DFT results

Compound & Symmetry & Case & Theory & Result \\
\hline
hexagonal gallium nitride & - & O in an interstitial position, defect charge of -2 & hybrid DFT (HSE06) & smallest eigenvalue of the on-site force-constant matrix of O 14.1 eV/Å²; on-site IFC of O (intermediate axis) 22.0 eV/Å²; maximum principal value of the onsite force-constant tensor Φii of the oxygen atom 22.0 eV/Å² \\
corundum-type gallium(III) oxide & - & - & DFT (r2SCAN) & smallest eigenvalue of the on-site force-constant matrix of O 9.3 eV/Å²; on-site IFC of O (intermediate axis) 15.6 eV/Å²; maximum principal value of the onsite force-constant tensor Φii of the oxygen atom 21.4 eV/Å² \\
zinc-blende aluminum arsenide & - & substitutional O on the As site, q = -1, O displaced from the lattice site after relaxation & DFT (r2SCAN) & smallest eigenvalue of the on-site force-constant matrix of O 4.5 eV/Å²; on-site IFC of O (intermediate axis) 9.0 eV/Å²; maximum principal value of the onsite force-constant tensor Φii of the oxygen atom 17.2 eV/Å² \\
zinc-blende GaAs & F-43m & interstitial O, charge -2 & hybrid DFT (HSE06) & on-site IFC of O (isotropic) 9.6 eV/Å² \\